Calculated properties

Nb2VZn (P4/mmm); r2SCAN; resistivity times mean free path, ρλ (in the basal plane): 8.042 10⁻¹⁶ Ω m²; resistivity times mean free path, ρλ (along c): 11.98 10⁻¹⁶ Ω m²
Zr3ON (R32); PBEsol; volume: 14 Å³ per atom
K3LuBrCl5 (P1); HISS; calculated smallest direct gap: 6.772 eV; shear modulus (Hill average): 6.75 GPa; Young's modulus (Hill average): 17.65 GPa; Poisson's ratio (Hill average): 0.306; longitudinal speed of sound in a polycrystal: 2.961 km/s; transverse speed of sound in a polycrystal: 1.564 km/s
LuScSi2O7 (#5); LDA (remark: doubtful: it includes the strain energy of another functional's geometry); formation energy: -3.6 eV per atom